Calculated properties

Calculations on vacancy-mediated Al diffusion on the Zn sublattice in ZnO (singly negative) with HSE06 yield an energy barrier for migration within the (0 0 1) plane of 1.90 eV and a highest solute-jump saddle-point energy E_sp of 1.90 eV.
Calculations on interstitial Cl (Clᵢ) diffusion in zircon-type ZrSiO₄ (singly positive) with RPA+ on HSE06's orbitals (remark: this method missed its lab check) yield a ΔE_m ([0 0 1] direction) of 0.29 eV.
Calculations on interstitial La (Laᵢ) diffusion in GaN (triply positive) with r2SCAN (remark: In r2SCAN a form with the displaced host atom further from the guest, or the host further rearranged, lies up to 0.8 eV below the lowest compact form; this method missed its lab check) yield a (0 0 1) in-plane migration barrier of 0.86 eV.
With RPA+ on HSE06's orbitals, we obtain for interstitial S (Sᵢ) diffusion in polar orthorhombic HfO₂ (doubly negative) (remark: this method missed its lab check) a ΔE_m ([0 0 1] direction) of 1.14 eV.
With HSE06 on a learned potential's paths, we obtain for O migration by the vacancy mechanism in M'-LuTaO4 (P2/c) (charge: -2, path: the easiest) an E_m of 1.10 eV.
With HSE06, we obtain for interstitial K (Kᵢ) diffusion in 4H-SiC (singly positive) (remark: r2SCAN's barrier changed by -0.42 eV from the smaller supercell to the larger, so it may not be converged in the cell's size; At the highest saddle the closed shell isn't the lowest electronic state) an energy barrier for migration within the (0 0 1) plane of 2.12 eV.
Calculations on interstitial Au (Auᵢ) diffusion in AlN (singly positive) with RPA+ on HSE06's orbitals (remark: r2SCAN's value in the smaller cell, where this and the later corrections are taken, differs from the larger cell's by 0.26 eV; this method missed its lab check) yield a (0 0 1) in-plane migration barrier of 1.24 eV.
Calculations on O migration by the interstitial mechanism in Sr3Sn2O7 (Cmcm) (path: the easiest) with r2SCAN on a learned potential's paths yield an E_m of 1.18 eV.
Calculations on interstitial Cl (Clᵢ) diffusion in monoclinic ZrO₂ (singly positive) with HSE06 (remark: The r2SCAN search in 96 sites also met a path whose top is at only about 1.2 eV) yield an energy barrier for migration within the (1 0 0) plane of 1.71 eV.
With r2SCAN, we obtain for Al migration by the interstitial mechanism in TiO2 (I41/amd) (anatase, charge +3) a migration barrier for 3D percolation of 1.09 eV.
With RPA+ on r2SCAN's orbitals, we obtain for interstitial Fe (Feᵢ) diffusion in Si (net charge 0, unpaired electrons: 2) a migration energy E_m for 3D transport of 0.78 eV.
With r2SCAN, we obtain for interstitial H (Hᵢ) diffusion in β-Si₃N₄ (singly positive) (remark: this method missed its lab check) a ΔE_m ([0 0 1] direction) of 1.22 eV.